{"formula": "barium lanthanum tantalum oxide (Ba2LaTaO6)", "sg": "R-3", "case": "sulfur-for-oxygen substitution, 1 out of 18", "xc": "DFT-PBEsol", "substitution energy [eV]": 2.69}
{"formula": "Au-Cu-Sn compound AuCu4Sn3", "sg": "Pmm2", "case": "zinc-for-gold substitution, 1 out of 4", "xc": "SOGGA", "remark": "doubtful: it includes the strain energy of another functional's geometry", "substitution energy [eV]": -0.06}